Task: estimate the LAK on r2SCAN geometries result for an In atom (with a share of the trapped electrons; neighbours O at 2.21, 2.26 and 2.31 Å; nearest metal Zn at 2.75 Å; 1.64 Å from the defect) at an O vacancy holding one H (charge -1; as H on metal; the missing O was bonded to 1 In, 1 Ga and 1 Zn; nearest metals In at 1.6 Å, Zn at 1.9 Å, Ga at 2.1 Å, Ga at 3.1 Å and Ga at 3.3 Å) in amorphous In-Ga-Zn oxide (In:Ga:Zn = 1:2:1) (remark: such values missed their lab check, which had only other elements; a learned potential made the glass; it may ionize in a larger cell; metals trap two of the electrons, and in HSE06 such forms are almost never as stable as charge +1; includes a lasting rearrangement of the glass).
Answer: ¹¹⁵In quadrupolar coupling constant C_Q -242 MHz and asymmetry parameter η of the electric field gradient tensor 0.33

Q: What does PBEsol on r2SCAN geometries give for Pt migration by the vacancy mechanism in TiTaN2 (I41/amd) (an ordered alloy, on N's site, paired with a vacancy of N) (remark: the same calculation in r2SCAN missed its lab check)?
A: The E_a for diffusion at constant c_v is 2.26 eV.

Q: What does HSE give for C on O's site next to F on O's site in HfO2 (Pca21) (charge +2, spin 1/2, on the O site with 3 Hf at a mean 2.10 Å and the O site with 3 Hf at a mean 2.10 Å, about C1 symmetry, nucleus: O with 3 Hf at 2.04 to 2.12 Å, 2.71 Å from the atom with the most spin) (remark: the electron may be partly the host's own)?
A: The net p-electron spin within the atom's projector augmented-wave sphere is 0.013 electrons.

Task: estimate the r²SCAN result for an In atom (with a share of the trapped electrons; neighbours O at 2.12, 2.15, 2.18 and 2.29 Å; nearest metal Ga at 2.66 Å; 1.68 Å from the defect) at an O vacancy with one H 3.4 Å away (charge -1; as H on metal; the missing O was bonded to 3 In and 1 Zn; the metals nearest to the vacant site are Ga at 1.6 Å, In at 1.7 Å, In at 2.4 Å, Zn at 3.0 Å and In at 3.6 Å) in amorphous In-Ga-Zn-O (In:Ga:Zn = 2:1:1) (remark: such values missed their lab check, which had only other elements; a learned potential made the glass; metals trap two of the electrons, and in HSE06 such forms are almost never as stable as charge +1).
Answer: ¹¹⁵In quadrupolar coupling constant C_Q -205 MHz and asymmetry parameter η of the electric field gradient tensor 0.52

Task: estimate the HSE result for a pair made of Te at the P position and a vacant Ga site (TeP–VGa) in zinc-blende GaP (F-43m) (charge -1, spin 1/2, about Cs symmetry, nucleus: P with 4 Ga at 2.36 to 2.38 Å, 3.79 Å from the atom with the most spin, mean of 2 alike).
Answer: net spin within the atom's Voronoi cell 0.044 electrons, integrated s spin density inside the atomic PAW sphere 0.002 electrons and net p-electron spin within the atom's projector augmented-wave sphere 0.027 electrons

Task: estimate the LAK on r2SCAN geometries result for an O atom (bonded to 4 In; 2.91 Å from the defect) at an O vacancy holding one H (charge -1; as H on metal; the missing O was bonded to 4 In; nearest metals In at 2.0 Å, In at 2.4 Å, Zn at 2.6 Å, In at 2.8 Å and In at 2.8 Å) in amorphous In-Ga-Zn-O (In:Ga:Zn = 10:1:1) (remark: such values missed their lab check; a learned potential made the glass; it may ionize in a larger cell; metals trap two of the electrons, and in HSE06 such forms are almost never as stable as charge +1; includes a lasting rearrangement of the glass).
Answer: ¹⁷O quadrupolar coupling constant C_Q 2.11 MHz

Q: What does PBEsol on HSE06 geometries give for Mo at the Zr position (MoZr) in monoclinic ZrO2 (charge +1, spin 1/2, about C1 symmetry, nucleus: O with 1 Mo at 2.09 Å and 3 Zr at 2.19 to 2.34 Å, 2.09 Å from the atom with the most spin)?
A: The ¹⁷O hyperfine coupling (A_xx + A_yy + A_zz)/3 is 0.82 MHz, the A_dip(¹⁷O) (A∥ = A_iso + 2A_dip) is -5.57 MHz, the ¹⁷O quadrupole coupling constant is -2.63 MHz and the net spin within the atom's Voronoi cell is 0.038 electrons.

Q: What does r2SCAN+rVV10 give for a C atom (bonded to 3 H and N; one of 4 alike) of intact adsorbed Hf(NEtMe)4 on clean (111) surface of aluminum (coverage 0.69 per nm²)?
A: The minimum bond distance r_min(C–H) is 1.09 Å, the distance from C to its farthest bonded H neighbor is 1.10 Å, the bond distance R(C–N) is 1.48 Å and the Δz above the uppermost heavy atom of the adsorbate-free surface is 3.2 Å.

Task: estimate the rev-vdW-DF2//r2SCAN+rVV10 result for the etch step *RuCl3 + *Cl → RuCl4(g) (the Ru is an adatom, and takes Cl from the terrace) on Cl-covered RuAl(110) (4.0 Cl/nm² on the terrace) (1.00 nm² cell) (remark: not checked against measurements; its electronic state is in doubt; r2SCAN+rVV10's magnetism here may be an artefact).
Answer: E_act 0.02 eV and reverse activation energy from the adsorbed products 0.52 eV

Q: What does ωB97M-V//r2SCAN+rVV10 give for the reaction AlCH3(g) + H* → AlH(CH3)* (insertion in a surface bond) at a surface Si atom on H-terminated 3C-SiC(001)-(2×1) (1.52 nm² cell) (remark: not checked against measurements)?
A: The energy barrier measured from the adsorbed state is 1.11 eV, the relative energy of the transition state (zero = separated reactants) is 0.71 eV and the reverse barrier height E_b,rev is 2.23 eV.

Q: What does RPBE ΔSCF on r2SCAN+rVV10 geometries give for a W atom (in Cl4W; bonded to 4 Cl, and to N of the surface) of the adsorbed product of the step WCl5 → WCl4* + Cl* on bare TiN(100) (coverage 0.86 per nm²) (remark: its lab check passed, but had no case like this; may be in another magnetic state; its calibration, in a metal, may not carry over; the product may have lower forms; less sure for a transition metal in a compound)?
A: The W 4f7/2 binding energy (referenced to the Fermi level, calibrated to one measured line) is 31.89 eV.

Task: estimate the r2SCAN molecular dynamics result for the recoil ejection of Cl from the surface of initially clean Mo(100) with 20.2 Cl atoms added per nm² (kick along the outward normal to the Cl atom, which has 1 Cl-Mo bond to the surface and lies 2.27 Å below the highest atom, 0.79 nm² cell at 0 K, one trajectory after a recoil of 5.484 eV).
Answer: instantaneous E_k of Cl in the surface-normal direction at 9.64 fs 5.06 eV, instantaneous E_k of Cl in the surface-normal direction at 20.11 fs 4.39 eV, instantaneous E_k of Cl in the surface-normal direction at 30.98 fs 3.90 eV, instantaneous E_k of Cl in the surface-normal direction at 42.61 fs 3.42 eV, instantaneous E_k of Cl in the surface-normal direction at 53.04 fs 3.06 eV and instantaneous E_k of Cl in the surface-normal direction at 66.41 fs 2.62 eV